Simulation summary

formula, system, theory, remark, result
Σ49 (853)[-111] symmetric tilt grain boundary in fcc Rh, -, r2SCAN, -, radius of the largest sphere that contains no nucleus 2.21 Å
non-crystalline In-Zn oxide of metal composition In:Zn = 5:1, "O atom (bonded to 2 In and 2 Zn; 3.79 Å from the defect) at an O vacancy (charge 0; the missing O was bonded to 3 In and 1 Zn; nearest metals In at 1.8 Å, Zn at 2.4 Å, In at 2.6 Å, In at 2.7 Å and In at 3.0 Å)", HSE06 on r²SCAN geometries, such values missed their lab check; a learned potential made the glass; it may ionize in a larger cell, oxygen-17 quadrupolar coupling C_Q -3.21 MHz
reaction [Co(H2O)6]³⁺ + NO3⁻ ⇌ [Co(NO3)(H2O)5]²⁺ + H2O in aqueous solution, "ligand, in any protonation state: nitrate", PBE0-D3(BJ)/SMD//B3LYP-D4 with 12 explicit outer waters, the same calculation in ωB97M-V/SMD missed its lab check; the method's mean absolute error on like measurements is 2.2 log units, log10 of the association constant at 25 °C 2.3
the gas-phase reaction RhCp(CO)(PEt3) → RhCp(CO) + PEt3, -, a collision-limit estimate on CCSD(T)//PBE0-D3(BJ), not checked against measurements; a ground state's spin is unsure, upper limit of log10 k∞ (k∞ in s⁻¹) at 200 °C -9.9; upper limit of log10 k∞ (k∞ in s⁻¹) at 300 °C -4.7; upper limit of log10 k∞ (k∞ in s⁻¹) at 400 °C -1.0